Within RPBE, HfTiN₂ [P4/mmm, tetragonal] is found to have a heat of formation of -1.52 eV per atom.

Within PET-OMat-S (machine-learned potential), In2S3 [R-3m] (remark: doubtful: it includes the strain energy of another functional's geometry) is found to have a heat of formation of -0.52 eV per atom. When In2S3 (SOL-A) is measured, the formation enthalpy is -85 kcal/mol (298 K).

Within WC, GeSnSeTe [R3m, rhombohedral] is found to have a heat of formation of -0.30 eV per atom.

Within PBE, In₅Sn [R32, rhombohedral] is found to have a heat of formation of 0.02 eV per atom.